Computed values

Task: estimate the HISS + one-dimensional multiphonon theory with HSE06 coupling result for an osmium-for-titanium substitution (Os<sub>Ti</sub>) in rutile TiO<sub>2</sub> in P4<sub>2</sub>/mnm (net spin 2 μB at charge +2 and 3 μB at charge +1) (remark: the carrier changes its orbital on the way; depends on the cell's size; other routes probably dominate; depends on where the coupling is taken; such values missed their lab check badly, and real capture can be far faster).
Answer: direct non-radiative multiphonon capture cross-section for electrons at 300 K, defect initially in charge state +2 4e-24 cm²